DFT results

[r2SCAN meta-GGA] In2Ru2Zr3 [I4/mmm], no spin: formation energy from the elements = -0.47 eV/atom